Computed values

MnP-type nickel germanide, (100) surface, t$_{film}$ = 10.5 Å | r2SCAN (remark: doubtful: it includes the strain energy of another functional's geometry) | specific surface energy 1.9 J/m^2
ordered Sn$_{0.5}$Si$_{0.5}$O$_{2}$ (P-42$_{1}$m), (100) surface, t$_{film}$ = 8.9 Å | r2SCAN+D3(BJ)-ATM (remark: doubtful: it includes the strain energy of another functional's geometry) | specific surface energy 1.3 J/m^2
WTiC2 (R-3m), (11-20) surface, 9.1 Å film | PET-OMat-S (machine-learned potential) | specific surface energy 2.6 J/m^2
monoclinic zinc tungstate, (001) surface, t$_{film}$ = 5.0 Å | SevenNet-0 (machine-learned potential) | specific surface energy 0.7 J/m^2